{"compound": "bare amorphous HfO2", "system": "reaction MoCl5 → MoCl4* + Cl* at a full inhibitor layer of aniline (bound by aniline → C6H6N* + H*; 1.7 per nm²), less one molecule per cell,, 1.19 nm² cell, gas at 10 Pa", "method": "transition-state theory on HSE06-D3(BJ)//r²SCAN+rVV10", "remark": "not checked against measurements; one patch of a glass that a learned potential made; the product can fall back, so it assumes a further step that takes 1 s; the reference layer relaxed to a lower form; with estimated vibrations", "log₁₀ of the net reaction rate per surface site (s⁻¹) at 250 °C, side reactions ignored": -1.4, "log₁₀ of the net reaction rate per surface site (s⁻¹) at 400 °C, side reactions ignored": -1.1, "log₁₀ of the net reaction rate per surface site (s⁻¹) at 550 °C, side reactions ignored": -0.9}
{"compound": "an O vacancy near the interface of amorphous Al2O3 on amorphous In3GaZn2O8", "system": "5.2 Å into the amorphous Al2O3 from interface 1, at a site bonded to 4 Al, Fermi level at the VBM of amorphous In3GaZn2O8, against O2 molecules", "method": "HISS", "remark": "one site in one model; a nearby site is lower; a lower state of another sort isn't counted; a lower structure may be missing; not checked against measurements", "defect formation energy E_f for q = +2 [eV]": -1.32}
{"compound": "pair of neutral S and Br atoms in vacuum", "system": "pair potential normalized to the Coulomb repulsion of the bare nuclei, lowest electronic state obtained", "method": "scalar-relativistic r²SCAN", "remark": "not checked against measurements", "Coulomb screening function at an internuclear distance of 1.8 Å": -0.000250, "Coulomb screening function at an internuclear distance of 2 Å": -0.000648}
{"compound": "amorphous Ga-Zn mixed oxide with a molar Ga-to-Zn ratio of 5:1", "system": "O atom (neighbours Ga at 1.86 Å (which has 4 O), Ga at 1.88 Å (4 O), Zn at 1.97 Å (4 O); H at 2.27 Å; 2.27 Å from the defect) at interstitial H (charge 0; as H on metal; nearest metals Zn at 1.8 Å, Zn at 2.3 Å, Ga at 2.5 Å, Ga at 2.9 Å and Ga at 3.1 Å)", "method": "LAK on r²SCAN geometries", "remark": "a learned potential made the glass; this form is never the stable one in HSE06", "¹⁷O a_iso [MHz]": -52.3, "smallest-magnitude principal value of the ¹⁷O hyperfine tensor [MHz]": -32.8, "intermediate-magnitude ¹⁷O A-tensor principal component [MHz]": -33.1, "largest-magnitude principal component of the oxygen-17 hyperfine interaction [MHz]": -90.9}
{"compound": "InP", "space_group": "F-43m", "system": "Ge on P's site at the P core of the 30° Shockley partial, Burgers vector 1/6⟨112⟩, line along ⟨110⟩, glide plane (111), core structure: glide set, with its core atoms paired along the line, one defect per 16.7 Å of line", "method": "DFT-r2SCAN", "nearest-neighbor distance of Ge at the dislocation core, charge state -1 [angstrom]": 2.41, "Loewdin partial charge of the germanium atom at the dislocation core, for overall defect charge -1 [e]": -0.20, "distance of the lowest-energy site from the dislocation core centre, charge state -1 [angstrom]": 0.6, "Voronoi excess volume, before segregation, of its most favourable core site at charge -1 [%]": -3.5}
{"compound": "amorphous In-Ga-Zn oxide (In:Ga:Zn = 2:1:1)", "system": "O atom (bonded to 2 In and 1 Zn; to 3 In and 1 Zn without the defect; 3.84 Å from the defect) at interstitial H (charge -1; as a hydroxyl; nearest metals Zn at 2.4 Å, Ga at 2.9 Å, In at 2.9 Å, In at 2.9 Å and In at 3.0 Å)", "method": "DFT-r2SCAN", "remark": "not checked against measurements; a learned potential made the glass; it may ionize in a larger cell; metals trap two of the electrons, and in HSE06 such forms are almost never as stable as charge +1; without the cell's charged background, about 0.2 eV higher per unit of positive charge; with the core hole its sign may differ", "initial-state O 1s core-level binding energy shift relative to the O average in the defect-free film [eV]": -0.70, "O 1s binding energy shift in the initial-state approximation, relative to the same atom without the defect [eV]": -0.53}
{"compound": "Cd-substituted InAs (F-43m, 3.7% Cd occupancy on the In site, 6.6×10²⁰ cm⁻³)", "system": "periodically repeated neutral impurity, at the pure host's r2SCAN+rVV10 lattice constants, SOC not included", "method": "HSE06 on r²SCAN geometries", "remark": "not checked against measurements", "Fermi level depth below the valence band maximum (undoped host, rigid-band approximation, same hole concentration) [eV]": 0.212, "density of states at EF with the host bands unperturbed and EF shifted to give the same hole concentration [per eV per cm³]": 4.8e+21}
{"compound": "a-InGaZnO (In:Ga:Zn = 3:1:2)", "system": "In atom (bonded to 4 O and 1 H; to 5 O without the defect; 1.87 Å from the defect) at an O vacancy holding one H (charge -1; as H on metal; the missing O was bonded to 4 In; nearest metals In at 1.9 Å, In at 2.0 Å, In at 2.3 Å, In at 2.3 Å and Ga at 3.5 Å)", "method": "DFT-r2SCAN", "remark": "such values missed their lab check, which had only other elements; a learned potential made the glass; metals trap two of the electrons, and in HSE06 such forms are almost never as stable as charge +1", "¹¹⁵In C_Q [MHz]": -89, "quadrupole asymmetry parameter η": 0.11}
{"compound": "surface reaction SiBr₃CH₃_ads → SiBr₂CH₃_ads + Br_ads on single-crystal Mo(110)", "method": "RPBE//rev-vdW-DF2", "remark": "further bonds break past the saddle; the reactant is unbound in this method, so this means little", "Ea from the adsorbed reactant [eV]": 0.05}
{"compound": "the gas-phase dissociative electron attachment e⁻ + SiCl2(PH3) → SiCl(PH3)⁻ + Cl", "method": "CCSD(T)//ωB97X-D3(BJ)", "remark": "not checked against measurements; a ground state's spin is unsure", "thermochemical threshold at 0 K [eV]": 3.21}
{"compound": "Cu₂O(100) with bridging OH at an areal density of 5.6/nm², standing in for copper's native oxide", "system": "reaction [C4H9O3P]H* + Hf(NMe2)4 → [C4H9O3P]Hf(NMe2)3* + HNMe2 (Hf(NMe2)4 = tetrakis(dimethylamido)hafnium) at a full inhibitor layer of butylphosphonic acid (bound by BuPO3H2 + OH* → PC4H10O3* + H2O; 5.6 per nm²), less one molecule per cell,, surface cell area 1.43 nm², p = 10 Pa", "method": "transition-state theory on optB88-vdW//r²SCAN+rVV10", "remark": "not checked against measurements; a higher saddle may lie on the way; a surface atom is drawn up, over an unknown barrier; from a constrained structure, not a true saddle; includes a rearrangement of the surface; its electronic state is in doubt; other bonds change too; the reference layer relaxed to a lower form; the top may be a constrained point on the way into the layer; with estimated vibrations", "log10(k_rev/s⁻¹) at 250 °C": -8.2}
{"compound": "polar orthorhombic (Pca21) Hf0.5Zr0.5O2", "system": "(001) film at +2% biaxial strain, one quasi-random Hf16Zr16O64 cell, uniform polarization reversal with the polar and spacer layers swapping roles", "method": "DFT (LDA)", "remark": "not checked against measurements", "polarization reversal barrier [meV per formula unit]": 27.5, "switched charge density along c divided by two (Ps) [μC cm⁻²]": 50.5}
{"compound": "F-43m InAs with [Se_As] = 1.1×10²¹ cm⁻³ (6.25% of As sites)", "system": "periodically repeated neutral impurity, at the pure host's r2SCAN+rVV10 lattice constants, SOC not included", "method": "HSE06 on r²SCAN geometries", "remark": "not checked against measurements", "band velocity at EF normalised to the undoped value after correction for band folding by the dopant array": 1, "Bloch spectral weight of the unfolded band at the Fermi level EF [%]": 95, "Se contribution to the band at the Fermi level [%]": 4.1, "percentage contribution of the replaced atom to the undoped band at the Fermi level [%]": 3.0}
{"compound": "C vacancy near the interface of SiO2 on 4H-SiC(11-20)", "system": "2.2 Å into the 4H-SiC from interface 2, at a site bonded to 4 Si, Fermi level at the VBM of 4H-SiC, against graphite", "method": "DFT-HSE06", "remark": "one site in one model; the defect moves or rebonds away from this site; not checked against measurements", "defect formation energy E_f for q = +2 [eV]": 0.16, "defect formation energy E_f for q = +1 [eV]": 0.25, "defect formation energy E_f for q = 0 [eV]": 1.90}
{"compound": "aluminum adatom on free-standing single-layer 1T-ZrSe₂", "method": "r²SCAN+rVV10", "remark": "a further charge may be stable", "favored charge state with the Fermi energy at the gap centre [e]": 1}
{"compound": "a-TiO₂ slab with 4.1 surface OH per nm²", "system": "reaction O-H* + Ru(EtCp)2 → O-Ru(EtCp)* + EtCpH (Ru(EtCp)2 = bis(ethylcyclopentadienyl)ruthenium) at a full inhibitor layer of bis(dimethylamino)dimethylsilane (bound by SiMe2(NMe2)2 + H* → SiC4H12N* + C2H7N; 2.0 per nm²), surface cell area 1.46 nm², p = 10 Pa", "method": "transition-state theory on optB88-vdW//r²SCAN+rVV10", "remark": "not checked against measurements; no saddle was found; one patch of a glass that a learned potential made; the products lie above the transition state; with estimated vibrations", "log₁₀ of the net reaction rate per surface site (s⁻¹) at 150 °C, side reactions ignored": -15.4, "log₁₀ of the net reaction rate per surface site (s⁻¹) at 250 °C, side reactions ignored": -11.8, "log₁₀ of the net reaction rate per surface site (s⁻¹) at 350 °C, side reactions ignored": -9.4}
{"compound": "amorphous In-Zn mixed oxide with a molar In-to-Zn ratio of 2:1", "system": "O atom (bonded to 2 In and 1 Zn at 1.99 to 2.11 Å), quenched sample no. 2, free of defects", "method": "r²SCAN with semicore states", "remark": "such values missed their lab check; a learned potential made the glass", "¹⁷O quadrupole coupling C_Q (eQV_zz/h) [MHz]": 5.29}
{"compound": "gas-phase dissociation PMe3⁺ → PMe2⁺ + CH3", "method": "ωB97M-V//ωB97X-D3(BJ)", "remark": "not checked against measurements", "dissociation energy D_0 [eV]": 3.12}
{"compound": "diamond cubic Si", "space_group": "Fd-3m", "system": "In on Si's site next to a vacancy of Si, charge -1, spin 1, about D3d symmetry, nucleus: Si with 4 Si at 2.36 to 2.38 Å, 3.94 Å from the atom with the most spin, mean of 6 alike", "method": "DD-PBE0 on HSE06 geometries", "net unpaired spin inside the atomic Voronoi polyhedron [electrons]": 0.013}
{"compound": "cleavage of the Ge–H bond in the germanium cluster model GeH(GeH₃)₂–H by HF in aqueous solution", "system": "6 extra explicit H2O, [etchant] = 1 M, direct route, no adduct", "method": "LC-ωPBE-D3(BJ)/SMD//B3LYP-D4", "remark": "this method missed its lab check; the change with temperature is unreliable; ωB97M-V's barriers for Ge and SiGe are far above those from measured etch rates", "log10 of the pseudo-first-order Eyring rate constant per bond in s⁻¹ at 80 °C and 1 mol/L etchant": -9.5}
{"compound": "HfO₂/SiO₂/(110) Si heterostructure", "system": "Hf atom (bonded to 6 O at 2.01 to 2.20 Å; 5.0 Å into the amorphous HfO2 from the SiO2/HfO2 interface nearest the channel's upper face) in a stack", "method": "DFT-HSE06", "remark": "one small model of the interface", "IAO-derived net atomic charge q(Hf) in the ground state [e]": 1.56}
{"compound": "palladium monosilicide", "space_group": "Pnma", "system": "Si vacancy (V_{Si})", "method": "DFT-r2SCAN", "remark": "this method missed its lab check on diffusion in compounds", "migration energy along a [eV]": 1.11, "diffusion activation energy Q along the a axis, defect formation plus migration, stoichiometric composition at 300 °C [eV]": 1.92, "migration energy Em (∥ b) [eV]": 0.93, "activation energy for diffusion along b (formation + migration), stoichiometric crystal at 300 °C [eV]": 1.73, "Em along c [eV]": 1.11, "activation energy for diffusion along c (formation + migration), stoichiometric crystal at 300 °C [eV]": 1.92}
{"compound": "InGaZnO₄ (amorphous, low density, 4.75 g/cm³)", "system": "Zn atom (bonded to 4 O; 3.09 Å from the defect) at interstitial H (charge +1; as a hydroxyl; nearest metals In at 2.6 Å, In at 2.6 Å, Zn at 2.8 Å, In at 2.8 Å and Zn at 3.0 Å)", "method": "HSE06 on r²SCAN geometries", "remark": "such values missed their lab check; a learned potential made the glass", "⁶⁷Zn C_Q [MHz]": -18.2}
{"compound": "pair of neutral Br and Y atoms in vacuum", "system": "state: lowest found, energy reference: free atoms", "method": "scalar-relativistic MP2", "remark": "not checked against measurements", "pair potential V(r) at r = 0.8 Å [eV]": 415.9, "pair potential V(r) at r = 0.9 Å [eV]": 271.4, "pair potential V(r) at r = 1 Å [eV]": 181.3, "pair potential V(r) at r = 1.1 Å [eV]": 122.2, "pair potential V(r) at r = 1.3 Å [eV]": 56.60, "pair potential V(r) at r = 1.4 Å [eV]": 37.73}
{"compound": "amorphous In-Ga oxide (In:Ga = 3:1)", "system": "O atom (neighbours Ga at 1.87 Å (which has 4 O), Ga at 2.05 Å (5 O), In at 2.10 Å (5 O)), defect-free, quenched sample 2", "method": "r²SCAN ΔSCF", "remark": "not checked against measurements; a learned potential made the glass", "O 1s BE shift vs. mean O BE of the defect-free film [eV]": 0.20}
{"compound": "amorphous Ga₂O₃", "system": "Ga atom (neighbours O at 1.92, 1.97, 1.97, 1.99 and 2.05 Å; H at 1.72 Å; nearest metal Ga at 2.69 Å; 1.72 Å from the defect) at interstitial H (charge -1; as H on metal; nearest metals Ga at 1.7 Å, Ga at 1.8 Å, Ga at 2.6 Å, Ga at 3.2 Å and Ga at 3.4 Å)", "method": "r²SCAN ΔSCF", "remark": "not checked against measurements; a learned potential made the glass; usually not the lowest form at this charge; without the cell's charged background, about 0.2 eV higher per unit of positive charge", "Ga 2p BE shift vs. mean Ga BE of the defect-free film [eV]": -0.88}
{"compound": "bare Cu(111)", "system": "reaction acetone → C3H5O* + H* (by C-H scission), 0.88 nm² cell, gas at 10 Pa", "method": "transition-state theory on r²SCAN+rVV10", "remark": "this method missed its lab check on sticking probabilities; assumes that the H is carried off", "log₁₀ of the net reaction rate per surface site (s⁻¹) at 150 °C, side reactions ignored": -2.1, "log₁₀ of the net reaction rate per surface site (s⁻¹) at 250 °C, side reactions ignored": -1.7, "log₁₀ of the net reaction rate per surface site (s⁻¹) at 350 °C, side reactions ignored": -1.4, "log₁₀ of the net reaction rate per surface site (s⁻¹) at 450 °C, side reactions ignored": -1.2}
{"compound": "gas-phase dissociation GaHMe → GaMe + H", "method": "CCSD(T)//ωB97X-D3(BJ)", "remark": "not checked against measurements", "bond dissociation energy (BDE) at 0 K [eV]": 1.56}
{"compound": "aqueous-phase reaction of H₂F₃⁻ with Si(SiH₃)₂(OH)-SiH₃ (Si cluster model) that breaks the Si-Si bond", "system": "extra explicit waters: 3, etchant: 1 M, mechanism: associative", "method": "ωB97M-V/C-PCM//B3LYP-D4", "remark": "this method missed its lab check; in ωB97M-V/SMD it lies below a neighboring minimum, so is no barrier from that side", "ΔG‡(TS3) relative to separated reactants (Si–F formation + 5 H transfers, 25 °C) [kJ mol⁻¹]": 73.7}
{"compound": "NH₃* + F* → NH₂* + HF* step on the (110) surface of IrAl with mixed Al/Ir termination", "method": "harmonic transition-state theory on optB88-vdW//rev-vdW-DF2", "remark": "the same calculation in rev-vdW-DF2 missed its lab check on barriers", "lg(k_rev/s⁻¹) at 300 °C, site-normalised, unit coverages": 9.9}
{"compound": "gas-phase dissociative electron attachment e⁻ + thiophene → C4H3S⁻ (SMILES [c]1ccsc1) + H", "method": "ωB97M-V//ωB97X-D3(BJ)", "remark": "not checked against measurements", "thermochemical threshold at 0 K [eV]": 3.41}
{"compound": "Al substituting for Hf paired with an O vacancy at the 180° domain wall on (010) in polar orthorhombic (Pca2₁) HfO₂", "system": "with the tetragonal pattern reversed and the polar layers in register, which is locally Pbca, charge +1, defect at (0, 0, 0) and (0.25, -0.25, -0.25) of the non-polar parent's cell, 3-fold O site, one defect per 53 Å² of wall, wall moving with oxygen staying in its cation tetrahedron", "method": "HSE06 on r²SCAN+rVV10 geometries", "remark": "not checked against measurements; uncorrected for its images' field, which can attract the wall", "activation energy for the domain wall to step through the defect (easier direction) [eV]": 0.802, "Ea for the wall step through the defect, harder direction [eV]": 1.023, "overall energy barrier for the domain wall to pass the defect, easier direction [eV]": 1.934, "ΔE_barrier for the DW to pass the defect, overall, harder direction [eV]": 2.280}